First-principles data

Calculations on GaYTeO6 in P-31c with DFT (r2SCAN) yield a minimum Te–O interatomic distance of 1.93 angstrom, a minimum Ga–O interatomic distance of 1.98 angstrom and a minimum Y–O interatomic distance of 2.30 angstrom. With DFT (r2SCAN), we obtain for lithium gallosilicate bromide sodalite (Ga3Li4Si3O12Br) a minimum Si–O interatomic distance of 1.63 angstrom, a minimum Ga–O interatomic distance of 1.83 angstrom, a minimum Li–O interatomic distance of 1.99 angstrom and a minimum Li–Br interatomic distance of 2.64 angstrom. With DFT (r2SCAN), we obtain for La2B8O15 in P2/c a minimum B–O interatomic distance of 1.41 angstrom and a minimum La–O interatomic distance of 2.32 angstrom. With DFT (r2SCAN), we obtain for Sr4Cu2O7 in P21/c a minimum Cu–O interatomic distance of 1.79 angstrom and a minimum Sr–O interatomic distance of 2.47 angstrom. With r2SCAN+rVV10, we obtain for Cs2TlNbS4 in C2/m a minimum Nb–S interatomic distance of 2.26 angstrom, a minimum Tl–S interatomic distance of 2.99 angstrom and a minimum Cs–S interatomic distance of 3.37 angstrom. With r2SCAN+rVV10, we obtain for Mo2WS6 in P3m1 a minimum Mo–S interatomic distance of 2.40 angstrom and a minimum W–S interatomic distance of 2.41 angstrom. With DFT (r2SCAN), we obtain for ZrSrTeO6 in P-31c a minimum Te–O interatomic distance of 1.93 angstrom, a minimum Zr–O interatomic distance of 2.11 angstrom and a minimum Sr–O interatomic distance of 2.56 angstrom. Calculations on ZnTiN2 in Pna21 with DFT (r2SCAN) yield a minimum Ti–N interatomic distance of 1.92 angstrom and a minimum Zn–N interatomic distance of 2.04 angstrom. Calculations on CrLaBaO4 in I4mm with r2SCAN+U yield a minimum Cr–O interatomic distance of 1.97 angstrom, a minimum La–O interatomic distance of 2.44 angstrom and a minimum Ba–O interatomic distance of 2.54 angstrom. With DFT (r2SCAN), we obtain for FeLa4OS6 in Cm a minimum Fe–S interatomic distance of 2.18 angstrom, a minimum La–O interatomic distance of 2.36 angstrom and a minimum La–S interatomic distance of 2.84 angstrom. Calculations on Cs3Sb2Br9 in P-3m1 with r2SCAN+rVV10 yield a minimum Sb–Br interatomic distance of 2.67 angstrom and a minimum Cs–Br interatomic distance of 3.90 angstrom. With r2SCAN+U, we obtain for SnMn2O4 in Imma a minimum Sn–O interatomic distance of 2.04 angstrom and a minimum Mn–O interatomic distance of 2.05 angstrom.